{"formula": "HfZr2TaN4", "sg": "P-6m2", "case": "neutral Hf-on-Ta antisite, 32-atom cell", "xc": "r2SCAN meta-GGA", "DOS within ~0.4 eV of E_F [states/eV per atom]": 0.303}
{"formula": "NiAs-type TiSe", "case": "Pt atom occupying a Ti lattice site, 1 of 18 replaced", "xc": "GFN1-xTB (tight binding)", "DOS within ~0.4 eV of E_F [states/eV per atom]": 3.545}
{"formula": "Ag2AuSn", "sg": "P4/mmm", "case": "neutral Au vacancy, 32-atom cell", "xc": "DFT (PBEsol)", "DOS within ~0.4 eV of E_F [states/eV per atom]": 0.320}
{"formula": "V5Rh4Pd", "sg": "#123", "case": "Ni atom occupying a Rh lattice site (site 1 of 2), Ni doping level: 12.5%", "xc": "HSE06 hybrid DFT", "DOS within ~0.4 eV of E_F [states/eV per atom]": 0.738}
{"formula": "Zr2ZnN", "sg": "#166", "case": "Ti atom occupying a Zr lattice site, 1 of 14 replaced", "xc": "HSE06 hybrid DFT", "DOS within ~0.4 eV of E_F [states/eV per atom]": 0.350}
{"formula": "AuCu2Al3", "sg": "#123", "xc": "vdW-DF3-opt2", "DOS within ~0.4 eV of E_F [states/eV per atom]": 0.269}
{"formula": "Ca3Cu7MgZn", "sg": "R3m", "xc": "HSE06 hybrid DFT", "DOS within ~0.4 eV of E_F [states/eV per atom]": 0.400}
{"formula": "Hf2Ti2Al3", "sg": "Cmmm", "case": "neutral Al-on-Ti antisite, 28-atom cell", "xc": "r2SCAN meta-GGA", "DOS within ~0.4 eV of E_F [states/eV per atom]": 0.579}